Calculated properties

Within r2SCAN+rVV10, an N atom (bonded to 3 H, and to Al of the surface; donating 3 H bonds to F) of intact adsorbed NH3 on AlN(0001), with three F for every four top Al atoms (coverage 1.00 per nm²) (remark: the slab has an unscreened polarization field; a bond of the surface opens) is found to have a smallest bond length d(N–H) of 1.02 Å, a max. N-H bond distance of 1.03 Å, a d(N–Al_surf) of 1.95 Å, a r(H···F) of the shortest donated H-bond of 1.94 Å and a perpendicular height above the outermost heavy atom of the adsorbate-free substrate of 0.2 Å. Within r2SCAN+rVV10, a surface N atom (bonded to 2 H and 3 Ti; donating an H bond to Cl; 0.2 Å above the adsorbate-free surface's top heavy atom) beside reacted HCl (split into Cl (with no bond to the surface) and H (on N)) on TiN(111) slab capped by a complete layer of NH in place of the next N plane (coverage 1.08 × 10¹⁴ cm⁻²) (remark: an idealized termination; other products may be lower) is found to have a smallest bond length d(N–H) of 1.03 Å, a max. N-H bond distance of 1.06 Å, a smallest bond length d(N–Ti) of 2.13 Å, a max. N-Ti bond distance of 2.29 Å and a H···Cl distance as donor D in D–H···Cl of 2.04 Å. Within r2SCAN+rVV10, an N atom (bonded to 2 H and N, and to Ga of the surface; donating an H bond to N; one of 2 alike) of intact adsorbed N2H4 on bare GaN(10-10) (coverage 1.01 per nm²) is found to have a smallest bond length d(N–H) of 1.01 Å, a max. N-H bond distance of 1.05 Å, a r(N-N) of 1.47 Å, a d(N–Ga_surf) of 2.18 Å, a H···N distance as donor D in D–H···N of 1.91 Å and a perpendicular height above the outermost heavy atom of the adsorbate-free substrate of 1.6 Å.